## NbWS2Te2, 2D form
hybrid DFT (HSE06) results
remark: doubtful
vacuum work function: 5.09 eV

## CaPt3PdB [P6/mmm], Sr on the Ca site (18-fold site), with 16.7% strontium
DFT (r2SCAN) results
lattice parameter along the a axis: 5.460 Å
lattice parameter c: 7.572 Å
doped-site bond distance d_avg, averaged over the 18 nearest neighbours: 3.149 Å
lattice volume change on a per-atom basis: 0.581 %

## Ga2PAs [Pmc21]
DFT (r2SCAN) results
enthalpy of formation: -0.47 eV atom⁻¹

## wurtzite-stannite Ag2ZnSiS4, (0 1 0) facet, thickness t = 13.8 Å
optB88-vdW results
calculated direct gap Eg,dir: 1.683 eV
observed: bulk Ag2ZnSiS4 (Pc): optical gap 3.28 eV

## KScTl2I6 [R3], neutral interstitial Tl, simulation box of 30 atoms
hybrid DFT (HSE06) results
calculated max. energy gap near EF: 2.554 eV
calculated energy of the lowest unoccupied state relative to the highest occupied state: 0.112 eV
net spin magnetisation per cell: 1 Bohr magnetons
maximum site-projected spin moment: 0.757 Bohr magnetons

## Ga5Al3P5As3 [P1], Zn on the Al site (next to 1 As, 1 Ga and 2 P), 1 out of 6
r²SCAN+SOC results
remark: doubtful: it includes the strain energy of another functional's geometry
ΔE_sub: 0.97 eV

## Cs2PoI6 [Fm-3m]
hybrid DFT (HSE06) results
calculated direct gap Eg,dir: 2.726 eV

## wolframite NiWO4, (0 1 0) facet, thickness t = 16.9 Å
HLE16 results
remark: not the ground state
maximum site-projected spin moment: 1.522 Bohr magnetons

## MnSeF [P3m1]
DFT (LDA) results
calculated band gap Eg: 0.00 eV

## RuNi2Cu [P4/mmm]
OFR2 results
DOS within ~0.2 eV of EF: 1.205 states/eV per atom
mean magnitude of the group velocity on the Fermi surface: 2.459 10⁵ m/s

## Ca2MnI6 [R-3]
optB88-vdW results
remark: doubtful: it includes the strain energy of another functional's geometry
enthalpy of formation: -1.70 eV atom⁻¹

## V5Al [Cmmm]
DFT (r2SCAN) results
DOS within ~0.2 eV of EF: 0.891 states/eV per atom

## ZrTiCu, (110) surface slab, ≈9 Å thick, Cu → Ag substitution at the outermost Cu sites
DFT-PBEsol results
mean nearest-neighbor separation: 2.693 Å
thickness between the outermost atoms: 6.754 Å
separation between a replacement atom and the closest atom in the rest of the thin film: 2.666 Å

## Hf2PdSi2 [Immm], Al substituting for Si, 1 in 16
DFT-PBEsol results
ΔE_sub: 1.07 eV

## NiSeO4 [Cmcm], Te on the Se site, 1 out of 6
DFT (r2SCAN) results
net spin magnetisation per cell: 12 Bohr magnetons
maximum site-projected spin moment: 1.703 Bohr magnetons

## Hf3Cu6Ga5 [C2/m], neutral Hf vacancy (12-fold site), 28-atom supercell, elemental reference states
DFT-PBEsol results
ΔEf: 2.94 eV

## B27 FeB, (0 0 1) facet, thickness t = 7.9 Å
DFT (LDA) results
vacuum work function: 4.93 eV
observed: FeB (Pnma): work function 3.6 eV

## HgZnSSe [Pm]
hybrid DFT (HSE06) results
calculated band gap Eg: 0.98 eV

## Y6Bi5Te [C2/m], (0 1 0) facet, thickness t = 6.6 Å
HISS results
DOS within ~0.2 eV of EF: 0.403 states/eV per atom

## Zr3RuFe2 [P4/mmm], (101) surface, 12.0 Å film
PET-OMat-S (machine-learned potential) results
surface energy γ: 2.25 J m⁻²

## Nb4ZnC2P [P-6m2], Au on the Zn site, 1 out of 4
DFT (r2SCAN) results
lattice parameter along the a axis: 3.240 Å
lattice parameter c: 12.49 Å
doped-site bond distance d_avg, averaged over the 6 nearest neighbours: 2.880 Å
lattice volume change on a per-atom basis: 0.556 %

## SnSi5C2Ge4 [P1], neutral Si vacancy (site 4 of 5), 24-atom supercell, elemental reference states
DFT-PBEsol results
remark: doubtful: it relaxed to a cell whose proportions differ from the given one's by over 8%
ΔEf: -0.75 eV

## AgCu3 [P4/mmm], (110) surface, 11.4 Å film
BEEF-vdW results
vacuum work function: 4.53 eV

## CsCl-type CaCd
DFT (r2SCAN) results
V/N: 27.8 Å^3/atom

## Ga3Al3Sb2PAs3 [Cm], (0 1 0) facet, thickness t = 6.1 Å
hybrid DFT (HSE06) results
ionisation energy: 5.61 eV

## Sc4AuSe3 [P2/c], (1 1 0) facet, thickness t = 9.8 Å
r²SCAN+SOC results
DOS within ~0.2 eV of EF: 0.685 states/eV per atom

## CsLiSnCl6 [P312]
DFT-PBEsol results
C33: 20.19 GPa
C44: 6.35 GPa
Poisson's ratio νH in the Hill approximation: 0.314
longitudinal sound velocity vl (polycrystalline): 2.788 km s⁻¹
speed of sound (shear waves, polycrystal): 1.452 km s⁻¹
Debye temperature from elastic wave velocities: 153.4 K

## BaTiH4 [R-3m], neutral Ba vacancy, simulation box of 42 atoms
optB86b-vdW results
remark: doubtful: the cells may differ in a second way, such as a distortion that only some of them made, so their differences needn't come from the stated change
DOS within ~0.4 eV of EF: 0.162 states/eV per atom

## HfCo6Zn5, (010) surface slab, ~12 Å thick ({110} of the parent cubic lattice), outermost Zn replaced by Li
DFT-PBEsol results
DOS within ~0.2 eV of EF: 0.951 states/eV per atom
spin polarization near the Fermi level: -26.61 %
maximum site-projected spin moment: 1.271 Bohr magnetons

## Y2Fe3RuAs2P2 [C2]
mBEEF results
remark: doubtful: it includes the strain energy of another functional's geometry
enthalpy of formation: -0.81 eV atom⁻¹

## VOF [P41212], (100) surface, 9.2 Å film
DFT (r2SCAN) results
magnetic moment: 0.67 Bohr magnetons per atom

## IrCoGa2 [P4/mmm], (1 1 0) facet, thickness t = 8.3 Å
hybrid DFT (HSE06) results
remark: doubtful: it includes the strain energy of another functional's geometry
surface energy γ: 1.22 J m⁻²